We ran r²SCAN+U on MgNiMn₃O₈ (space group R3̄m, no. 166) and found that its density is 4.47 g/cm³ and its energy above competing phases is 43 meV/atom.
When Nb3N2 (space group R-3c) (temperature: 300, mass of: N, mass: 35.0) is calculated with Boltzmann equation in r²SCAN, with N's mass set to 35 (remark: without scattering by electrons; metallic, and in good metals electrons carry most of the heat; the lattice part leaves out scattering by electrons, so may be too high), the lattice thermal conductivity along b at 300 K by the Boltzmann equation in r2SCAN, with one element's mass changed is 31.57 W/(m K) and the lattice thermal conductivity along c at 300 K by the Boltzmann equation in r2SCAN, with one element's mass changed is 31.21 W/(m K).
When NiGe(BO3)2 (space group R-3) is calculated with r²SCAN+U, the volume is 9 Å³/atom.
When Sc4S (space group R-3m) is calculated with DFT-r2SCAN (remark: the magnetic order is undecided), the largest atomic moment is 0.54 μB, the magnetisation is 0.00 T, the size of the spin polarisation at Fermi level is 0.00 % and the lead of parallel spins over the best other order is -4 meV per magnetic atom.
When BaZnO₂ (space group P3₁21, no. 152) is calculated with PBE0, the formation energy is -2.1 eV/atom.
We ran r²SCAN, with independent particles on ordered SiTe₀.₅Se₀.₅ (space group R3̄m, no. 166) and found that its film's extinction coefficient k at 248 nm is 2.21 and its film's refractive index n at 248 nm is 0.75.
We ran DFT-r2SCAN on Na₃B₇O₁₂ (space group P1̄, no. 2) and found that its magnetic moment is 0.0 μB/atom.
When ScHf3 (space group P63/mmc) is calculated with DFT-r2SCAN, the highest vibration at Γ, without the longitudinal shift is 208 cm⁻¹, the lowest optical vibration is 78 cm⁻¹ and the frequency of Sc in step with its own copies is 193 cm⁻¹.